First-principles data

DFT (LDA) predicts that monoclinic Ca2VN3 (space group C2/c) (+2.25% biaxial strain parallel to (001), zero out-of-plane strain) has a computed band gap of 1.65 eV.
HSE06@PBE predicts that tetragonal MgCdGe2P4 (space group I-4) has a computed band gap of 2.13 eV.